Calculated properties

- ZnCu2SiTe2S2(110) (C2), top layer half a layer of Zn, then S, from the bulk band edges: HSE ionization energy 5.92 eV
- La5Rh4 (Pnma), (010) surface, ending in Rh over La: r²SCAN tensile surface stress averaged over directions -0.8 N/m
- MgTeO4 (P2/c), O_i defect: HSE transition level above valence band (+1/0) 1.17 eV, transition level below conduction band (+1/0) 2.44 eV
- V2CAs (P63/mmc), (10-11) surface, ending in V over C: r²SCAN work function 3.51 eV